Crystal  Symmetry  System  Functional  Remark  Result
SrTiO3  R-3  (11-20) surface, 5.4 Å film  rigid-ion Morse (force field)  -  E_surf 0.95 J m-2
palladium selenide (PdSe2)  Pbca, #61  Ir substituting for Pd (IrPd), 1 in 8  GGA-PBEsol  -  calculated E_gap (HOMO-LUMO) 0.000 eV
tantalum vanadium gallium carbide (TaV3Ga2C2)  P3m1, #156  Fe substituting for vanadium (Fe_V) (site 1 of 3), 16.7% Fe  r2SCAN meta-GGA  doubtful  net spin magnetization integrated over the cell 1.629 μB
RhBi2 intermetallic  P21/c, #14  (010) surface plane, 6.8 Å film  HSE06 hybrid DFT  doubtful: it includes the strain energy of another functional's geometry  E_surf 0.77 J m-2
zirconium titanium niobium nitride (Zr2TiNb3N6)  P3m1, #156  -  r2SCAN meta-GGA  -  length of lattice vector a 3.030 angstrom; c-axis lattice parameter 16.45 angstrom
In2Ga2STe5  Cm, #8  -  HSE06 hybrid DFT  -  enthalpy of formation -0.44 eV/atom
MgCd3Zn2O6  R3  neutral Cd vacancy, 24-atom cell  r2SCAN+D4  -  calculated largest gap near E_F 0.711 eV; calculated E_gap (HOMO-LUMO) 0.000 eV
Nb6RhAu intermetallic  Pm-3, #200  Pd substituting for Au (PdAu), 1 in 4  vdW-DF2  -  electronic density of states near the Fermi level (within about 0.4 eV) 1.062 states/eV per atom
ScRu3Sn2  P-3m1  -  GGA-PBEsol  -  lowest optical phonon frequency at Γ (imaginary shown as negative) 85.79 cm⁻¹
lanthanum copper sulfide (LaCuS2)  Pnma, #62  (100) surface plane, 14.3 Å film  HSE06 hybrid DFT  -  calculated VBM–CBM gap 2.81 eV
barium lanthanum iron oxide (Ba2LaFeO6)  Fm-3m, #225  neutral O self-interstitial (O_i), 30-atom cell  r2SCAN meta-GGA  not the ground state  net spin magnetization integrated over the cell 9 μB; largest local magnetic moment (spin contribution) 2.546 μB
YCuBC  P4/nmm, #129  -  DFT-LDA  -  compression modulus 160 GPa
V3PdCu intermetallic  I4mm, #107  (110) surface plane, 8.5 Å film  MACE-MPA-0 (machine-learned potential)  -  E_surf 1.79 J m-2
Sc4PdZnGa2  -  (11-20) film, about 9 Å thick ({110} on the underlying cubic axes), with Al for the outermost Ga  HSE12s  -  calculated VBM–CBM gap 0.00 eV
W5Mo3 intermetallic  Pmm2, #25  neutral missing Mo atom (VMo) (next to 6 Mo and 2 W), 32-atom cell, W-rich  BEEF-vdW  doubtful: it includes the strain energy of another functional's geometry  ΔE_f 3.23 eV
barium strontium oxide (BaSr4O5)  C2/m, #12  -  r2SCAN meta-GGA  doubtful  average electron effective mass 0.53 m_e